Simulation summary

Q: What does r2SCAN meta-GGA give for an extra C atom in amorphous TaC (in one cell, at the most stable site, with nearby atoms Ta 2.04, Ta 2.11, Ta 2.23, Ta 2.25, Ta 2.28 Å away, without zero-point energy) (remark: not checked against measurements; a learned potential made the glass)?
A: The solution energy at the most stable site (per atom, from diamond) is -0.08 eV.

Task: estimate the PBEsol on rescaled r2SCAN geometries result for a single Ar atom inserted into amorphous Ta₃₆Si₁₄N₅₀ (in one cell, at the most stable site, with nearby atoms N 2.69, Ta 2.72, Ta 2.75, N 2.78, N 2.88, N 2.88, Ta 3.11, Ta 3.38 Å away, without zero-point energy) (remark: not checked against measurements; a most stable site has a host atom moved to another place, and a lower one may have been missed; a learned potential made the glass).
Answer: solution energy at the most stable site (per atom, from Ar gas) 1.42 eV

Q: What does PBEsol on rescaled r2SCAN geometries give for an extra N atom in amorphous Ti35Si22N43 (in one cell, at the most stable site, with nearby atoms Si 1.69, Ti 1.98, Ti 2.04, Ti 2.11 Å away, without zero-point energy) (remark: not checked against measurements; a learned potential made the glass)?
A: The solution energy at the most stable site (per atom, from N2 gas) is -1.55 eV.

Task: estimate the PBEsol on rescaled r2SCAN geometries result for a single F atom inserted into amorphous W₄N (in one cell, at the most stable site, with nearby atoms W 2.11, W 2.12, W 2.27 Å away, without zero-point energy) (remark: not checked against measurements; a most stable site has a host atom moved to another place, and a lower one may have been missed; a learned potential made the glass).
Answer: solution energy at the most stable site (per atom, from F2 gas) -1.81 eV